First-principles data

## Sb4S3Te3 (C2/m, No. 12)
MACE-MPA-0+D3(BJ) (machine-learned potential) results
min. optical phonon freq. at Γ (imag. as negative): -40.42 cm⁻¹